DFT results

LDA run on Y2AsBr2 in R-3m finished: volume = 26.1 A^3/atom
r2SCAN+rVV10 run on CsPb2F6 in Fm-3m finished: majority-minus-minority spin polarisation of the current = 0.00 %, vF (rms) = 6.25 10⁵ m/s, minimum plasma frequency over all directions = 2.77 eV, ρλ = 40.4 10⁻¹⁶ Ω m², best-axis resistivity scaling figure of merit ρ0 × λ = 40.4 10⁻¹⁶ Ω m², highest ρλ among the transport axes = 40.4 10⁻¹⁶ Ω m²